r2SCAN+rVV10 predicts that the (100) surface of LiAgO2 in P21/c has an ionization potential (IP) of 4.4 eV.

r2SCAN+rVV10 gives a (001)-oriented surface of ZrSnS<sub>3</sub> in Pnma, #62 an ionization potential (IP) of 5.8 eV.